{"compound": "Nb4WMo5", "space_group": "P4/mmm", "method": "r²SCAN+SOC", "theoretical E_gap [eV]": 0.00}
{"compound": "cubic Mg6BiSbN", "space_group": "F-43m, No. 216", "method": "HSE06", "theoretical E_gap [eV]": 0.00}
{"compound": "Mg2PbS3", "system": "(11-20) film, about 8 Å thick (on the ordered crystal's own axes), with Hg for the outermost Pb", "method": "HSE06", "theoretical E_gap [eV]": 1.62}
{"compound": "ThOI2", "space_group": "R3m", "system": "sheet, 1 layer", "method": "r²SCAN+D3(BJ)", "theoretical E_gap [eV]": 1.99}
{"compound": "Pd2InAl", "space_group": "P4/mmm", "system": "(110) surface, 17.3 Å film", "method": "HSE06", "theoretical E_gap [eV]": 0.00}
{"compound": "monoclinic Sr2ScBiO6", "space_group": "P21/c, No. 14", "system": "(010) slab, 8.7 Å thick", "method": "HSE06", "theoretical E_gap [eV]": 2.66}
{"compound": "TaGa2Al", "system": "thin (100)-oriented layer, approximately 11 Å in thickness, {110}-oriented in the parent tetragonal frame, tin in place of the outermost aluminum", "method": "HISS", "theoretical E_gap [eV]": 0.00}
{"compound": "monoclinic MnCoPt2Ni2", "space_group": "P2/m, No. 10", "system": "(001) slab, 6.3 Å thick", "method": "HISS", "theoretical E_gap [eV]": 0.00}
{"compound": "monoclinic Au3Sn2Bi2", "space_group": "C2/m, No. 12", "method": "BEEF-vdW", "theoretical E_gap [eV]": 0.00}
{"compound": "MgAgInSe3", "space_group": "Cm", "system": "(010) surface, 8.5 Å film", "method": "TASK", "theoretical E_gap [eV]": 2.52}
{"compound": "orthorhombic Ir2Ni5Ga", "space_group": "Fmmm, No. 69", "method": "PBEsol", "theoretical E_gap [eV]": 0.00}
{"compound": "hexagonal ScPt3Al2", "space_group": "P63/mmc, No. 194", "system": "(10-10) slab, 7.4 Å thick", "method": "HSE12s", "theoretical E_gap [eV]": 0.00}
{"compound": "monoclinic YAgTeSe", "space_group": "P2/m, No. 10", "method": "LDA", "theoretical E_gap [eV]": 0.48}
{"compound": "tetragonal LiCdPSe4", "space_group": "I-4, No. 82", "system": "(100) slab, 12.4 Å thick", "method": "HSE06", "theoretical E_gap [eV]": 2.94}
{"compound": "orthorhombic calcium fluoride hydride", "space_group": "Pmc21, No. 26", "method": "SCAN", "theoretical E_gap [eV]": 4.94}
{"compound": "tetragonal AuZn2Ga", "space_group": "P4/mmm, No. 123", "system": "(110) slab, 7.4 Å thick", "method": "HSE06", "theoretical E_gap [eV]": 0.00}
{"compound": "Ti2VMo2", "system": "(0001) film, about 14 Å thick (on the ordered crystal's own axes), with Sc for the outermost Ti", "method": "r2SCAN", "theoretical E_gap [eV]": 0.00}
{"compound": "Zr2NbAg", "system": "thin (110)-oriented layer, roughly 7 angstroms thick", "method": "WC", "theoretical E_gap [eV]": 0.00}
{"compound": "tetragonal V8Cr", "space_group": "I4/mmm, No. 139", "system": "(101) slab, 8.4 Å thick", "method": "LDA", "theoretical E_gap [eV]": 0.00}
{"compound": "orthorhombic Ta2CN", "space_group": "Cmc21, No. 36", "system": "(110) slab, 12.4 Å thick", "method": "HSE03", "theoretical E_gap [eV]": 0.00}
{"compound": "La2PdZn", "space_group": "P21/m", "system": "(110) surface, 10.6 Å film", "method": "HSE06", "theoretical E_gap [eV]": 0.00}
{"compound": "monoclinic RbGeF2Cl", "space_group": "P21/m, No. 11", "system": "(010) slab, 12.0 Å thick", "method": "optB88-vdW", "theoretical E_gap [eV]": 3.70}
{"compound": "tetragonal Zn2SnSiAs4", "space_group": "I-42m, No. 121", "system": "(100) slab, 5.7 Å thick", "method": "HSE06", "theoretical E_gap [eV]": 0.86}
{"compound": "cubic Na2PdH6", "space_group": "Fm-3m, No. 225", "system": "(111) slab, 16.7 Å thick", "method": "HSE06", "theoretical E_gap [eV]": 4.08}